Relaxed structures from a DFT study of these cases:
- a 2-atom Fe cluster on bare RuAl(110)
- a single Fe adatom on bare RuAl(110)
- a 3-atom Fe cluster on bare RuAl(110)
- a 4-atom Fe cluster on bare RuAl(110)
- a 5-atom Fe cluster on bare RuAl(110)
- a 6-atom Fe cluster on bare RuAl(110)

They can include metastable forms and reference structures, such as a clean host or a free molecule. Learned potentials proposed many of the starting structures, and made any amorphous part.

A slab (Al32FeRu32, net moment 3.4 μB), relaxed in PBEsol with the first 32 atoms held:
65
Lattice="11.9071 0 0 -5.9535 8.4196 0 0 0 24.8" pbc="T T F"
Al 1.488 0 2
Al 4.465 0 2
Al 7.442 0 2
Al 10.419 0 2
Ru 0 2.105 2
Ru 2.977 2.105 2
Ru 5.954 2.105 2
Ru 8.93 2.105 2
Al -1.488 4.21 2
Al 1.488 4.21 2
Al 4.465 4.21 2
Al 7.442 4.21 2
Ru -2.977 6.315 2
Ru 0 6.315 2
Ru 2.977 6.315 2
Ru 5.954 6.315 2
Ru 0 0 4.105
Ru 2.977 0 4.105
Ru 5.954 0 4.105
Ru 8.93 0 4.105
Al -1.488 2.105 4.105
Al 1.488 2.105 4.105
Al 4.465 2.105 4.105
Al 7.442 2.105 4.105
Ru -2.977 4.21 4.105
Ru 0 4.21 4.105
Ru 2.977 4.21 4.105
Ru 5.954 4.21 4.105
Al -4.465 6.315 4.105
Al -1.488 6.315 4.105
Al 1.488 6.315 4.105
Al 4.465 6.315 4.105
Al 1.458 4.21 6.139
Al 7.472 4.21 6.139
Al 1.488 0 6.187
Al 4.465 0.001 6.177
Al 7.442 0 6.187
Al 10.419 0 6.177
Ru -0.004 2.099 6.185
Ru 2.98 2.111 6.216
Ru 5.951 2.111 6.216
Ru 8.934 2.099 6.185
Al -1.488 4.21 6.198
Al 4.465 4.21 6.18
Ru -2.973 6.321 6.185
Ru -0.004 6.321 6.185
Ru 2.98 6.309 6.216
Ru 5.951 6.309 6.216
Ru 8.949 0.017 8.262
Ru 11.888 0.018 8.261
Al -1.488 2.147 8.305
Al 1.48 2.071 8.312
Al 4.465 2.095 8.346
Al 7.45 2.071 8.312
Ru 0.044 4.21 8.263
Ru 2.911 4.21 8.27
Ru 6.019 4.21 8.27
Ru 8.886 4.21 8.263
Al -4.457 6.349 8.312
Al -1.488 6.273 8.306
Al 1.48 6.349 8.313
Al 4.465 6.325 8.346
Ru -2.958 8.402 8.261
Ru -0.019 8.402 8.262
Fe 4.465 4.21 9.961

A slab (Al32FeRu32, net moment 5.4 μB), relaxed in r2SCAN+rVV10 with the first 32 atoms held:
65
Lattice="11.9071 0 0 -5.9535 8.4196 0 0 0 24.8" pbc="T T F"
Al 1.488 0 2
Al 4.465 0 2
Al 7.442 0 2
Al 10.419 0 2
Ru 0 2.105 2
Ru 2.977 2.105 2
Ru 5.954 2.105 2
Ru 8.93 2.105 2
Al -1.488 4.21 2
Al 1.488 4.21 2
Al 4.465 4.21 2
Al 7.442 4.21 2
Ru -2.977 6.315 2
Ru 0 6.315 2
Ru 2.977 6.315 2
Ru 5.954 6.315 2
Ru 0 0 4.105
Ru 2.977 0 4.105
Ru 5.954 0 4.105
Ru 8.93 0 4.105
Al -1.488 2.105 4.105
Al 1.488 2.105 4.105
Al 4.465 2.105 4.105
Al 7.442 2.105 4.105
Ru -2.977 4.21 4.105
Ru 0 4.21 4.105
Ru 2.977 4.21 4.105
Ru 5.954 4.21 4.105
Al -4.465 6.315 4.105
Al -1.488 6.315 4.105
Al 1.488 6.315 4.105
Al 4.465 6.315 4.105
Al 1.46 4.21 6.147
Al 7.471 4.21 6.147
Al 1.488 0 6.194
Al 4.465 0 6.187
Al 7.442 0 6.195
Al 10.419 0 6.187
Ru -0.003 2.1 6.19
Ru 2.98 2.107 6.215
Ru 5.95 2.107 6.215
Ru 8.934 2.1 6.189
Al -1.488 4.21 6.199
Al 4.465 4.21 6.193
Ru -2.973 6.32 6.189
Ru -0.003 6.32 6.19
Ru 2.98 6.313 6.215
Ru 5.95 6.313 6.215
Ru 8.948 0.012 8.292
Ru 11.89 0.012 8.292
Al -1.488 2.139 8.287
Al 1.476 2.074 8.293
Al 4.465 2.117 8.327
Al 7.454 2.074 8.293
Ru 0.033 4.21 8.289
Ru 2.905 4.21 8.295
Ru 6.026 4.21 8.294
Ru 8.897 4.21 8.289
Al -4.453 6.346 8.293
Al -1.489 6.281 8.287
Al 1.477 6.346 8.293
Al 4.465 6.303 8.327
Ru -2.96 8.408 8.292
Ru -0.017 8.408 8.292
Fe 4.466 4.21 10.049

A slab (Al32FeRu32, net moment 3.5 μB), relaxed in RPBE with the first 32 atoms held:
65
Lattice="11.9071 0 0 -5.9535 8.4196 0 0 0 24.8" pbc="T T F"
Al 1.488 0 2
Al 4.465 0 2
Al 7.442 0 2
Al 10.419 0 2
Ru 0 2.105 2
Ru 2.977 2.105 2
Ru 5.954 2.105 2
Ru 8.93 2.105 2
Al -1.488 4.21 2
Al 1.488 4.21 2
Al 4.465 4.21 2
Al 7.442 4.21 2
Ru -2.977 6.315 2
Ru 0 6.315 2
Ru 2.977 6.315 2
Ru 5.954 6.315 2
Ru 0 0 4.105
Ru 2.977 0 4.105
Ru 5.954 0 4.105
Ru 8.93 0 4.105
Al -1.488 2.105 4.105
Al 1.488 2.105 4.105
Al 4.465 2.105 4.105
Al 7.442 2.105 4.105
Ru -2.977 4.21 4.105
Ru 0 4.21 4.105
Ru 2.977 4.21 4.105
Ru 5.954 4.21 4.105
Al -4.465 6.315 4.105
Al -1.488 6.315 4.105
Al 1.488 6.315 4.105
Al 4.465 6.315 4.105
Al 1.488 0 6.244
Al 7.442 0 6.244
Al 10.419 0.001 6.238
Ru -0.002 2.101 6.237
Ru 8.933 2.101 6.237
Al 1.467 4.21 6.203
Al 4.465 4.21 6.245
Al 7.464 4.21 6.203
Ru -2.974 6.319 6.237
Ru -0.002 6.319 6.237
Al -1.488 8.419 6.238
Ru 2.981 2.108 6.265
Ru 5.949 2.108 6.265
Al -1.488 4.21 6.25
Ru 2.981 6.311 6.265
Ru 5.949 6.311 6.265
Ru 8.944 0.013 8.382
Ru 11.893 0.013 8.382
Al -1.488 2.136 8.402
Al 1.481 2.081 8.411
Al 4.465 2.106 8.449
Al 7.449 2.081 8.411
Ru 0.03 4.21 8.38
Ru 2.924 4.21 8.406
Ru 6.007 4.21 8.405
Ru 8.901 4.21 8.381
Al -4.458 6.339 8.411
Al -1.488 6.285 8.402
Al 1.482 6.339 8.411
Al 4.465 6.314 8.449
Ru -2.963 8.407 8.382
Ru -0.014 8.407 8.382
Fe 4.466 4.21 10.198

A slab (Al32Fe2Ru32), relaxed in PBEsol with the first 32 atoms held:
66
Lattice="11.9071 0 0 -5.9535 8.4196 0 0 0 24.8" pbc="T T F"
Al 1.488 0 2
Al 4.465 0 2
Al 7.442 0 2
Al 10.419 0 2
Ru 0 2.105 2
Ru 2.977 2.105 2
Ru 5.954 2.105 2
Ru 8.93 2.105 2
Al -1.488 4.21 2
Al 1.488 4.21 2
Al 4.465 4.21 2
Al 7.442 4.21 2
Ru -2.977 6.315 2
Ru 0 6.315 2
Ru 2.977 6.315 2
Ru 5.954 6.315 2
Ru 0 0 4.105
Ru 2.977 0 4.105
Ru 5.954 0 4.105
Ru 8.93 0 4.105
Al -1.488 2.105 4.105
Al 1.488 2.105 4.105
Al 4.465 2.105 4.105
Al 7.442 2.105 4.105
Ru -2.977 4.21 4.105
Ru 0 4.21 4.105
Ru 2.977 4.21 4.105
Ru 5.954 4.21 4.105
Al -4.465 6.315 4.105
Al -1.488 6.315 4.105
Al 1.488 6.315 4.105
Al 4.465 6.315 4.105
Al -1.454 4.21 6.145
Al 7.408 4.21 6.145
Al 7.443 0.003 6.18
Al 10.418 0.003 6.18
Ru 0.004 2.102 6.212
Ru 2.977 2.094 6.183
Ru 5.949 2.102 6.212
Ru 8.93 2.121 6.237
Al 1.516 4.21 6.153
Al 4.437 4.21 6.154
Ru -2.977 6.299 6.237
Ru 0.004 6.317 6.212
Ru 2.977 6.325 6.183
Ru 5.949 6.317 6.212
Al -4.464 8.417 6.18
Al -1.489 8.417 6.18
Ru 0 0 8.258
Ru 2.977 0.015 8.257
Ru 5.953 0 8.258
Al 1.504 2.101 8.321
Al 4.449 2.101 8.321
Ru -2.977 4.21 8.255
Ru 0.043 4.21 8.276
Ru 2.977 4.21 8.258
Ru 5.91 4.21 8.276
Al 1.504 6.319 8.321
Al 4.449 6.318 8.321
Ru 2.977 8.405 8.257
Al 7.424 2.076 8.352
Al 10.436 2.077 8.352
Al -4.483 6.343 8.352
Al -1.471 6.343 8.352
Fe -1.488 4.209 10.019
Fe 7.441 4.21 10.02

A slab (Al32Fe2Ru32, net moment 10.8 μB), relaxed in r2SCAN+rVV10 with the first 32 atoms held:
66
Lattice="11.9071 0 0 -5.9535 8.4196 0 0 0 24.8" pbc="T T F"
Al 1.488 0 2
Al 4.465 0 2
Al 7.442 0 2
Al 10.419 0 2
Ru 0 2.105 2
Ru 2.977 2.105 2
Ru 5.954 2.105 2
Ru 8.93 2.105 2
Al -1.488 4.21 2
Al 1.488 4.21 2
Al 4.465 4.21 2
Al 7.442 4.21 2
Ru -2.977 6.315 2
Ru 0 6.315 2
Ru 2.977 6.315 2
Ru 5.954 6.315 2
Ru 0 0 4.105
Ru 2.977 0 4.105
Ru 5.954 0 4.105
Ru 8.93 0 4.105
Al -1.488 2.105 4.105
Al 1.488 2.105 4.105
Al 4.465 2.105 4.105
Al 7.442 2.105 4.105
Ru -2.977 4.21 4.105
Ru 0 4.21 4.105
Ru 2.977 4.21 4.105
Ru 5.954 4.21 4.105
Al -4.465 6.315 4.105
Al -1.488 6.315 4.105
Al 1.488 6.315 4.105
Al 4.465 6.315 4.105
Al 7.441 0.003 6.191
Al 10.42 0.003 6.191
Ru 0.005 2.104 6.211
Ru 2.977 2.091 6.18
Ru 5.949 2.104 6.211
Ru 8.93 2.115 6.242
Al -1.455 4.21 6.155
Al 1.526 4.21 6.152
Al 4.428 4.21 6.152
Al 7.408 4.21 6.155
Ru -2.977 6.305 6.242
Ru 0.005 6.316 6.212
Ru 2.977 6.329 6.181
Ru 5.948 6.316 6.211
Al -4.466 8.417 6.191
Al -1.487 8.417 6.191
Ru 0 0 8.294
Ru 2.977 0 8.29
Ru 5.953 0 8.294
Ru 8.931 0.001 8.29
Al -1.455 2.094 8.331
Al 1.514 2.092 8.296
Al 4.44 2.092 8.296
Al 7.409 2.093 8.331
Ru -2.976 4.21 8.275
Ru 0.073 4.21 8.285
Ru 2.976 4.21 8.292
Ru 5.881 4.21 8.286
Al -1.456 6.326 8.331
Al 1.514 6.328 8.296
Al 4.44 6.327 8.296
Al 7.409 6.326 8.331
Fe -1.459 4.21 10.088
Fe 7.414 4.21 10.088

A slab (Al32Fe2Ru32), relaxed in RPBE with the first 32 atoms held:
66
Lattice="11.9071 0 0 -5.9535 8.4196 0 0 0 24.8" pbc="T T F"
Al 1.488 0 2
Al 4.465 0 2
Al 7.442 0 2
Al 10.419 0 2
Ru 0 2.105 2
Ru 2.977 2.105 2
Ru 5.954 2.105 2
Ru 8.93 2.105 2
Al -1.488 4.21 2
Al 1.488 4.21 2
Al 4.465 4.21 2
Al 7.442 4.21 2
Ru -2.977 6.315 2
Ru 0 6.315 2
Ru 2.977 6.315 2
Ru 5.954 6.315 2
Ru 0 0 4.105
Ru 2.977 0 4.105
Ru 5.954 0 4.105
Ru 8.93 0 4.105
Al -1.488 2.105 4.105
Al 1.488 2.105 4.105
Al 4.465 2.105 4.105
Al 7.442 2.105 4.105
Ru -2.977 4.21 4.105
Ru 0 4.21 4.105
Ru 2.977 4.21 4.105
Ru 5.954 4.21 4.105
Al -4.465 6.315 4.105
Al -1.488 6.315 4.105
Al 1.488 6.315 4.105
Al 4.465 6.315 4.105
Al 7.443 0.003 6.239
Al 10.418 0.003 6.239
Ru 2.977 2.095 6.232
Al -1.462 4.21 6.212
Al 1.512 4.21 6.208
Al 4.442 4.21 6.209
Al 7.416 4.21 6.213
Ru 2.977 6.325 6.233
Al -4.464 8.417 6.239
Al -1.489 8.417 6.239
Ru 0.003 2.103 6.26
Ru 5.951 2.103 6.26
Ru 8.93 2.118 6.285
Ru -2.977 6.302 6.285
Ru 0.003 6.317 6.261
Ru 5.951 6.317 6.26
Ru 0 0 8.379
Ru 2.977 0.008 8.378
Ru 5.953 0 8.379
Al 1.505 2.098 8.417
Al 4.448 2.099 8.417
Ru -2.976 4.21 8.417
Ru 0.05 4.21 8.402
Ru 2.977 4.21 8.373
Ru 5.904 4.21 8.403
Al 1.505 6.322 8.417
Al 4.449 6.321 8.417
Ru 2.977 8.412 8.378
Al -1.47 2.09 8.452
Al 7.423 2.09 8.451
Al -1.47 6.33 8.452
Al 7.423 6.33 8.452
Fe -1.466 4.21 10.243
Fe 7.421 4.209 10.243

A slab (Al32Fe3Ru32, net moment 9.6 μB), relaxed in PBEsol with the first 32 atoms held:
67
Lattice="11.9071 0 0 -5.9535 8.4196 0 0 0 24.8" pbc="T T F"
Al 1.488 0 2
Al 4.465 0 2
Al 7.442 0 2
Al 10.419 0 2
Ru 0 2.105 2
Ru 2.977 2.105 2
Ru 5.954 2.105 2
Ru 8.93 2.105 2
Al -1.488 4.21 2
Al 1.488 4.21 2
Al 4.465 4.21 2
Al 7.442 4.21 2
Ru -2.977 6.315 2
Ru 0 6.315 2
Ru 2.977 6.315 2
Ru 5.954 6.315 2
Ru 0 0 4.105
Ru 2.977 0 4.105
Ru 5.954 0 4.105
Ru 8.93 0 4.105
Al -1.488 2.105 4.105
Al 1.488 2.105 4.105
Al 4.465 2.105 4.105
Al 7.442 2.105 4.105
Ru -2.977 4.21 4.105
Ru 0 4.21 4.105
Ru 2.977 4.21 4.105
Ru 5.954 4.21 4.105
Al -4.465 6.315 4.105
Al -1.488 6.315 4.105
Al 1.488 6.315 4.105
Al 4.465 6.315 4.105
Al 10.441 0.011 6.149
Al 4.49 4.199 6.148
Al 1.483 0.004 6.184
Al 4.45 0.001 6.181
Al 7.434 -0.001 6.202
Ru 0.004 2.118 6.215
Ru 2.969 2.109 6.217
Ru 5.958 2.091 6.215
Ru 8.921 2.1 6.217
Al -1.504 4.208 6.181
Al 1.481 4.209 6.201
Al 7.436 4.205 6.184
Ru -3.004 6.315 6.166
Ru -0.001 6.314 6.214
Ru 3.006 6.313 6.187
Ru 5.953 6.315 6.186
Al -1.618 6.316 8.232
Al 1.62 6.313 8.209
Ru 2.942 0.019 8.266
Ru 9.002 0.031 8.283
Ru 11.887 0.008 8.255
Al 4.487 2.06 8.336
Al -1.471 2.151 8.334
Ru 3.051 4.176 8.281
Ru 5.935 4.205 8.256
Ru 8.895 4.194 8.268
Al 4.487 6.315 8.328
Al 7.42 6.317 8.305
Al 1.462 2.13 8.353
Al 7.416 2.08 8.351
Ru -0.036 4.27 8.374
Ru -0.035 8.36 8.373
Fe 1.56 4.544 10.091
Fe 0.014 6.314 10.086
Fe 1.558 8.078 10.092

A slab (Al32Fe3Ru32, net moment 9.6 μB), relaxed in PBEsol with the first 32 atoms held:
67
Lattice="11.9071 0 0 -5.9535 8.4196 0 0 0 24.8" pbc="T T F"
Al 1.488 0 2
Al 4.465 0 2
Al 7.442 0 2
Al 10.419 0 2
Ru 0 2.105 2
Ru 2.977 2.105 2
Ru 5.954 2.105 2
Ru 8.93 2.105 2
Al -1.488 4.21 2
Al 1.488 4.21 2
Al 4.465 4.21 2
Al 7.442 4.21 2
Ru -2.977 6.315 2
Ru 0 6.315 2
Ru 2.977 6.315 2
Ru 5.954 6.315 2
Ru 0 0 4.105
Ru 2.977 0 4.105
Ru 5.954 0 4.105
Ru 8.93 0 4.105
Al -1.488 2.105 4.105
Al 1.488 2.105 4.105
Al 4.465 2.105 4.105
Al 7.442 2.105 4.105
Ru -2.977 4.21 4.105
Ru 0 4.21 4.105
Ru 2.977 4.21 4.105
Ru 5.954 4.21 4.105
Al -4.465 6.315 4.105
Al -1.488 6.315 4.105
Al 1.488 6.315 4.105
Al 4.465 6.315 4.105
Al 1.496 0.009 6.181
Al 4.458 0.009 6.181
Ru -0.005 2.098 6.211
Ru 2.977 2.128 6.221
Ru 5.958 2.098 6.211
Ru 8.93 2.104 6.194
Al -1.505 4.206 6.176
Al 1.445 4.211 6.161
Al 4.508 4.211 6.162
Al 7.458 4.206 6.176
Ru -2.977 6.322 6.181
Ru -0.026 6.32 6.18
Ru 2.977 6.295 6.22
Ru 5.979 6.32 6.18
Al 1.496 8.417 6.198
Al 4.457 8.417 6.198
Ru 2.976 4.22 8.249
Al 1.351 6.347 8.25
Al 4.603 6.347 8.249
Ru 0.032 0.039 8.268
Ru 5.921 0.038 8.268
Al 1.492 2.11 8.333
Al 4.462 2.111 8.333
Al 7.476 2.072 8.327
Al 10.384 2.073 8.328
Ru -0.033 4.189 8.318
Ru 5.987 4.189 8.318
Ru 8.93 4.199 8.271
Al -4.446 6.31 8.306
Al -1.507 6.309 8.306
Ru 2.977 8.332 8.339
Ru -2.976 8.413 8.265
Fe 1.602 4.547 10.11
Fe 4.351 4.547 10.109
Fe 2.978 6.493 10.094

A slab (Al32Fe3Ru32, net moment 9.7 μB), relaxed in PBEsol with the first 32 atoms held:
67
Lattice="11.9071 0 0 -5.9535 8.4196 0 0 0 24.8" pbc="T T F"
Al 1.488 0 2
Al 4.465 0 2
Al 7.442 0 2
Al 10.419 0 2
Ru 0 2.105 2
Ru 2.977 2.105 2
Ru 5.954 2.105 2
Ru 8.93 2.105 2
Al -1.488 4.21 2
Al 1.488 4.21 2
Al 4.465 4.21 2
Al 7.442 4.21 2
Ru -2.977 6.315 2
Ru 0 6.315 2
Ru 2.977 6.315 2
Ru 5.954 6.315 2
Ru 0 0 4.105
Ru 2.977 0 4.105
Ru 5.954 0 4.105
Ru 8.93 0 4.105
Al -1.488 2.105 4.105
Al 1.488 2.105 4.105
Al 4.465 2.105 4.105
Al 7.442 2.105 4.105
Ru -2.977 4.21 4.105
Ru 0 4.21 4.105
Ru 2.977 4.21 4.105
Ru 5.954 4.21 4.105
Al -4.465 6.315 4.105
Al -1.488 6.315 4.105
Al 1.488 6.315 4.105
Al 4.465 6.315 4.105
Al 10.441 0.012 6.149
Al 4.488 4.199 6.149
Al 1.483 0.003 6.186
Al 4.451 0.003 6.182
Al 7.433 0.001 6.201
Ru 0.005 2.116 6.21
Ru 2.966 2.109 6.213
Ru 5.959 2.094 6.21
Ru 8.92 2.101 6.213
Al -1.503 4.207 6.182
Al 1.48 4.21 6.201
Al 7.437 4.207 6.185
Ru -3.003 6.315 6.161
Ru -0.003 6.315 6.211
Ru 3.007 6.315 6.185
Ru 5.953 6.315 6.182
Al -1.614 6.315 8.232
Al 1.612 6.315 8.198
Ru 2.943 0.016 8.272
Ru 9.003 0.031 8.283
Ru 11.887 0.006 8.258
Al -1.472 2.149 8.329
Al 1.463 2.127 8.348
Al 4.482 2.061 8.329
Al 7.417 2.083 8.348
Ru 3.05 4.18 8.283
Ru 5.933 4.203 8.258
Ru 8.897 4.194 8.271
Al 4.488 6.315 8.324
Al 7.421 6.315 8.3
Ru -0.033 4.262 8.379
Ru -0.033 8.368 8.38
Fe 1.565 4.577 10.095
Fe 0.011 6.315 10.091
Fe 1.566 8.051 10.096

A slab (Al32Fe3Ru32, net moment 9.9 μB), relaxed in r2SCAN+rVV10 with the first 32 atoms held:
67
Lattice="11.9071 0 0 -5.9535 8.4196 0 0 0 24.8" pbc="T T F"
Al 1.488 0 2
Al 4.465 0 2
Al 7.442 0 2
Al 10.419 0 2
Ru 0 2.105 2
Ru 2.977 2.105 2
Ru 5.954 2.105 2
Ru 8.93 2.105 2
Al -1.488 4.21 2
Al 1.488 4.21 2
Al 4.465 4.21 2
Al 7.442 4.21 2
Ru -2.977 6.315 2
Ru 0 6.315 2
Ru 2.977 6.315 2
Ru 5.954 6.315 2
Ru 0 0 4.105
Ru 2.977 0 4.105
Ru 5.954 0 4.105
Ru 8.93 0 4.105
Al -1.488 2.105 4.105
Al 1.488 2.105 4.105
Al 4.465 2.105 4.105
Al 7.442 2.105 4.105
Ru -2.977 4.21 4.105
Ru 0 4.21 4.105
Ru 2.977 4.21 4.105
Ru 5.954 4.21 4.105
Al -4.465 6.315 4.105
Al -1.488 6.315 4.105
Al 1.488 6.315 4.105
Al 4.465 6.315 4.105
Al 1.49 0.009 6.191
Al 4.464 0.009 6.191
Ru -0.003 2.102 6.21
Ru 2.977 2.121 6.232
Ru 5.957 2.102 6.21
Ru 8.93 2.098 6.198
Al -1.509 4.207 6.174
Al 1.444 4.212 6.174
Al 4.509 4.212 6.174
Al 7.462 4.207 6.174
Ru -2.977 6.325 6.186
Ru -0.027 6.321 6.182
Ru 2.977 6.301 6.22
Ru 5.981 6.321 6.182
Al 1.488 8.417 6.204
Al 4.466 8.417 6.204
Al 1.353 6.322 8.226
Al 4.601 6.322 8.226
Ru 0.025 0.028 8.306
Ru 2.977 0.013 8.29
Ru 5.929 0.028 8.306
Al 1.467 2.119 8.317
Al 4.487 2.119 8.317
Al 7.481 2.062 8.308
Al 10.38 2.062 8.308
Ru -0.067 4.19 8.339
Ru 2.977 4.224 8.279
Ru 6.02 4.19 8.339
Ru 8.931 4.201 8.293
Al -4.44 6.322 8.295
Al -1.513 6.322 8.295
Ru 2.977 8.316 8.367
Fe 1.58 4.517 10.164
Fe 4.373 4.516 10.164
Fe 2.977 6.578 10.15

A slab (Al32Fe3Ru32, net moment 10.1 μB), relaxed in RPBE with the first 32 atoms held:
67
Lattice="11.9071 0 0 -5.9535 8.4196 0 0 0 24.8" pbc="T T F"
Al 1.488 0 2
Al 4.465 0 2
Al 7.442 0 2
Al 10.419 0 2
Ru 0 2.105 2
Ru 2.977 2.105 2
Ru 5.954 2.105 2
Ru 8.93 2.105 2
Al -1.488 4.21 2
Al 1.488 4.21 2
Al 4.465 4.21 2
Al 7.442 4.21 2
Ru -2.977 6.315 2
Ru 0 6.315 2
Ru 2.977 6.315 2
Ru 5.954 6.315 2
Ru 0 0 4.105
Ru 2.977 0 4.105
Ru 5.954 0 4.105
Ru 8.93 0 4.105
Al -1.488 2.105 4.105
Al 1.488 2.105 4.105
Al 4.465 2.105 4.105
Al 7.442 2.105 4.105
Ru -2.977 4.21 4.105
Ru 0 4.21 4.105
Ru 2.977 4.21 4.105
Ru 5.954 4.21 4.105
Al -4.465 6.315 4.105
Al -1.488 6.315 4.105
Al 1.488 6.315 4.105
Al 4.465 6.315 4.105
Al 1.494 0.009 6.241
Al 4.46 0.009 6.241
Ru 8.93 2.104 6.244
Al -1.501 4.208 6.23
Al 1.453 4.21 6.228
Al 4.5 4.21 6.228
Al 7.455 4.208 6.23
Ru -2.977 6.322 6.234
Ru -0.021 6.32 6.235
Ru 5.975 6.32 6.235
Ru -0.006 2.1 6.26
Ru 2.977 2.125 6.27
Ru 5.96 2.1 6.26
Ru 2.977 6.298 6.27
Al 1.496 8.417 6.254
Al 4.458 8.417 6.254
Ru 0.02 0.03 8.389
Ru 5.934 0.031 8.389
Al 1.484 2.109 8.428
Al 4.469 2.11 8.428
Al 7.48 2.073 8.424
Al 10.381 2.073 8.424
Ru -0.045 4.187 8.441
Ru 2.977 4.213 8.391
Ru 5.999 4.187 8.441
Ru 8.931 4.204 8.385
Al -4.449 6.315 8.409
Al -1.504 6.316 8.409
Al 1.373 6.325 8.353
Al 4.581 6.325 8.353
Ru -2.977 8.416 8.384
Ru 2.977 8.338 8.46
Fe 1.593 4.514 10.327
Fe 4.36 4.514 10.327
Fe 2.977 6.546 10.309

A slab (Al32Fe4Ru32, net moment 11.3 μB), relaxed in PBEsol with the first 32 atoms held:
68
Lattice="11.9071 0 0 -5.9535 8.4196 0 0 0 24.8" pbc="T T F"
Al 1.488 0 2
Al 4.465 0 2
Al 7.442 0 2
Al 10.419 0 2
Ru 0 2.105 2
Ru 2.977 2.105 2
Ru 5.954 2.105 2
Ru 8.93 2.105 2
Al -1.488 4.21 2
Al 1.488 4.21 2
Al 4.465 4.21 2
Al 7.442 4.21 2
Ru -2.977 6.315 2
Ru 0 6.315 2
Ru 2.977 6.315 2
Ru 5.954 6.315 2
Ru 0 0 4.105
Ru 2.977 0 4.105
Ru 5.954 0 4.105
Ru 8.93 0 4.105
Al -1.488 2.105 4.105
Al 1.488 2.105 4.105
Al 4.465 2.105 4.105
Al 7.442 2.105 4.105
Ru -2.977 4.21 4.105
Ru 0 4.21 4.105
Ru 2.977 4.21 4.105
Ru 5.954 4.21 4.105
Al -4.465 6.315 4.105
Al -1.488 6.315 4.105
Al 1.488 6.315 4.105
Al 4.465 6.315 4.105
Al 7.449 0.009 6.182
Al 10.412 0.01 6.181
Ru 0.004 2.098 6.211
Ru 2.977 2.105 6.194
Ru 5.95 2.098 6.211
Ru 8.931 2.128 6.227
Al -1.443 4.21 6.16
Al 1.502 4.208 6.17
Al 4.452 4.208 6.17
Al 7.396 4.21 6.161
Ru -2.977 6.294 6.224
Ru 0.023 6.322 6.186
Ru 2.977 6.323 6.185
Ru 5.931 6.322 6.186
Al -4.459 8.418 6.193
Al -1.494 8.417 6.194
Ru -2.976 4.213 8.234
Ru -0.021 0.036 8.266
Ru 5.975 0.035 8.267
Ru 8.931 0.006 8.26
Al -1.48 2.12 8.348
Al 1.526 2.079 8.328
Al 4.429 2.077 8.327
Al 7.434 2.12 8.348
Ru 0.045 4.191 8.312
Ru 2.978 4.209 8.267
Ru 5.909 4.191 8.314
Al -1.368 6.336 8.261
Al 1.508 6.32 8.311
Al 4.448 6.322 8.31
Al 7.322 6.336 8.262
Ru -2.978 8.345 8.325
Fe -1.616 4.531 10.132
Fe 7.573 4.533 10.132
Fe -2.976 6.528 10.149
Fe -2.975 5.084 11.901

A slab (Al32Fe4Ru32, net moment 12.4 μB), relaxed in PBEsol with the first 32 atoms held:
68
Lattice="11.9071 0 0 -5.9535 8.4196 0 0 0 24.8" pbc="T T F"
Al 1.488 0 2
Al 4.465 0 2
Al 7.442 0 2
Al 10.419 0 2
Ru 0 2.105 2
Ru 2.977 2.105 2
Ru 5.954 2.105 2
Ru 8.93 2.105 2
Al -1.488 4.21 2
Al 1.488 4.21 2
Al 4.465 4.21 2
Al 7.442 4.21 2
Ru -2.977 6.315 2
Ru 0 6.315 2
Ru 2.977 6.315 2
Ru 5.954 6.315 2
Ru 0 0 4.105
Ru 2.977 0 4.105
Ru 5.954 0 4.105
Ru 8.93 0 4.105
Al -1.488 2.105 4.105
Al 1.488 2.105 4.105
Al 4.465 2.105 4.105
Al 7.442 2.105 4.105
Ru -2.977 4.21 4.105
Ru 0 4.21 4.105
Ru 2.977 4.21 4.105
Ru 5.954 4.21 4.105
Al -4.465 6.315 4.105
Al -1.488 6.315 4.105
Al 1.488 6.315 4.105
Al 4.465 6.315 4.105
Al 1.472 0.011 6.176
Al 4.465 0.004 6.212
Al 7.459 0.011 6.177
Al 10.419 0.005 6.179
Ru -0.005 2.116 6.217
Ru 2.982 2.094 6.217
Ru 5.949 2.094 6.217
Ru 8.935 2.116 6.217
Al -1.488 4.206 6.212
Al 1.505 4.199 6.177
Al 4.465 4.205 6.178
Al 7.425 4.199 6.178
Ru -3.008 6.315 6.175
Ru 0.031 6.315 6.175
Ru 2.988 6.315 6.175
Ru 5.942 6.315 6.175
Al -1.489 6.315 8.097
Ru 8.951 0.018 8.262
Ru 11.887 0.016 8.261
Al -1.487 2.144 8.33
Al 1.489 2.106 8.332
Al 4.465 2.064 8.33
Al 7.441 2.106 8.331
Ru 2.999 4.194 8.26
Ru 5.93 4.193 8.262
Al 1.577 6.315 8.284
Al 4.465 6.317 8.298
Al 7.354 6.313 8.284
Ru 0.062 4.251 8.358
Ru 8.87 4.25 8.359
Ru -3.039 8.379 8.358
Ru 0.062 8.378 8.359
Fe -1.488 4.372 10.16
Fe -2.781 6.315 10.182
Fe -0.196 6.313 10.182
Fe -1.488 8.256 10.16
